Simulation summary

| Crystal | Symmetry | Case | Functional | Volume [Å³ per atom] |
|---|---|---|---|---|
| triclinic Fe3AlInSi3 | P-1 | -2% biaxial strain in the (001) plane | r2SCAN meta-GGA | 12.5 |
| trigonal In2SnSTe2 | P3m1 | - | DFT-LDA | 27.0 |
| monoclinic TaNb3P4 | Cm | - | r2SCAN meta-GGA | 15.9 |
| Y2GaAlN4 | C2/m | +0.5% uniaxial strain along [010] | DFT (PBEsol) | 11.6 |
| BaIrGeO6 | P312 | +1% biaxial strain in the (0001) plane | N12 | 14.6 |
| BaHfN2 | P4/nmm | - | MS2 | 17.8 |
| orthorhombic Rb2Ag2HfSe4 | C222 | - | MACE-MPA-0 (machine-learned potential) | 31.6 |
| MnAu2Ag6 | P-1 | - | DFT (PBEsol) | 16.5 |
| tetragonal VNiGe | P4/nmm | - | MACE-MPA-0 (machine-learned potential) | 12.9 |
| trigonal YLuAl2O6 | P-3m1 | +1% uniaxial strain along [1-100] | DFT (PBEsol) | 11.5 |
| tetragonal InY2Pd3 | P4/mmm | - | DFT-LDA | 19.0 |
| tetragonal Hf3Sn2 | P4/mbm | - | HSE06 hybrid DFT | 22.1 |